Ni₈Sc₃Ge [R3m]
functional: r2SCAN
bulk resistivity times mean free path along the axis where the product is largest: 23.4 ×10⁻¹⁶ Ω m²

PtMgBaGe₂ [I-4m2]
functional: r2SCAN
bulk resistivity times mean free path along the axis where the product is largest: 23.6 ×10⁻¹⁶ Ω m²